{"formula": "LaY3N4", "sg": "Cmmm", "case": "neutral Y interstitial, 32-atom cell, from the pure elements", "xc": "LDA", "remark": "doubtful: it includes the strain energy of another functional's geometry", "E_f [eV]": 3.83}